First-principles data

Q: What does r2SCAN+rVV10 give for a slab model of the tetragonal HfO2 (110) surface (P42/nmc, free-standing, 2 cation layers) (orientation given for a 3.6 × 3.6 × 5.2 Å bulk cell, top and bottom each with 2 × (O exchanged for 2 F) per 26 Å²) (remark: not checked against measurements; the film left that phase as it relaxed, and what it became depends on the search)?
A: The interlayer separation Δz between cation planes 1 and 2 (plane 1 at the surface, two-face average) is 2.809 Å.

Q: What does r2SCAN+rVV10 give for a substrate-free Hf0.5Zr0.5O2 film 8 cation layers thick, cut parallel to the (011) plane of the monoclinic P21/c crystal (alternating Hf and Zr planes, 1 O per surface per 38 Å² cell replaced by 2 F each) (remark: not checked against measurements)?
A: The cation interlayer distance d_1,2, counted from the higher-vacuum-level face is 1.427 Å, the cation interlayer distance d_2,3, counted from the higher-vacuum-level face is 2.203 Å, the cation interlayer distance d_3,4, counted from the higher-vacuum-level face is 1.519 Å, the cation interlayer distance d_4,5, counted from the higher-vacuum-level face is 2.161 Å, the cation interlayer distance d_5,6, counted from the higher-vacuum-level face is 1.520 Å and the cation interlayer distance d_6,7, counted from the higher-vacuum-level face is 2.200 Å.

Q: What does r2SCAN+rVV10 give for a slab model of the orthorhombic Pca21 ZrO2 (001) surface (free-standing, 6 cation layers) (unpassivated film, in-plane lattice biaxially strained by -1.5%, c is the polar axis, surface names follow its pre-relaxation polarization) (remark: not checked against measurements; the film left that phase as it relaxed, and what it became depends on the search)?
A: The cation layer 1–2 spacing (numbering from the +P face) is 2.651 Å, the cation layer 2–3 spacing (numbering from the +P face) is 2.630 Å, the cation layer 3–4 spacing (numbering from the +P face) is 2.622 Å, the cation layer 4–5 spacing (numbering from the +P face) is 2.630 Å and the cation layer 5–6 spacing (numbering from the +P face) is 2.650 Å.